With r2SCAN meta-GGA, we obtain for rhombohedral NaAg(CO3)2 (R-3) a formation energy of -1.21 eV per atom.
Calculations on Ra2PoO5 (C2/c) with r2SCAN meta-GGA yield a formation energy of -1.93 eV per atom.
With r2SCAN meta-GGA, we obtain for CaZn12 (I4/mmm) a formation energy of -0.15 eV per atom.
With r2SCAN meta-GGA, we obtain for orthorhombic LaCu2Al5 intermetallic (Immm) a formation energy of -0.42 eV per atom.
Calculations on rhombohedral Y2NiRh3 intermetallic (R-3m) with r2SCAN meta-GGA yield a formation energy of -0.69 eV per atom.
Calculations on cubic Pd6In2B (palladium indium boride) (Fm-3m) with r2SCAN meta-GGA yield a formation energy of -0.53 eV per atom.
Calculations on rhombohedral RbCo2MnBr8 (rubidium cobalt manganese bromide) (R-3) with r²SCAN+U+rVV10 yield a formation energy of -0.92 eV per atom.
With r2SCAN meta-GGA, we obtain for ScNb2Mn3 (P4/mmm) a formation energy of 0.04 eV per atom.
Calculations on hexagonal Zr3Se4 (zirconium selenide) (P63/m) with r²SCAN+rVV10 yield a formation energy of -1.56 eV per atom.
Calculations on orthorhombic MnPd8Zn2 intermetallic (Immm) with r2SCAN meta-GGA yield a formation energy of -0.33 eV per atom.
Calculations on Ac(OH)2I (P21/m) with r²SCAN+rVV10 yield a formation energy of -2.16 eV per atom.
Calculations on TlPrMo2O8 (P4/nnc) with r2SCAN meta-GGA yield a formation energy of -2.42 eV per atom.
Calculations on NiPt3Al2 (Cmmm) with r2SCAN meta-GGA yield a formation energy of -0.84 eV per atom.
With r2SCAN meta-GGA, we obtain for LiMgHf2Rh4 (R-3m) a formation energy of -0.82 eV per atom.
Calculations on KLiPaTe3 (Cmcm) with r²SCAN+rVV10 yield a formation energy of -1.21 eV per atom.
With r2SCAN meta-GGA, we obtain for monoclinic Y4Ni2Zn5 intermetallic (P2/m) a formation energy of -0.34 eV per atom.